First-principles data

gas-phase dissociative ionization e⁻ + SiF3(dmp) → SiF3 + dmp⁺ (rearranged) + 2 e⁻, dmp: 3-dimethylaminopropyl / B2GP-PLYP-D3(BJ)//ωB97X-D3(BJ) (remark: not checked against measurements) / thermodynamic energy threshold E<sub>thr</sub> at 0 K 9.22 eV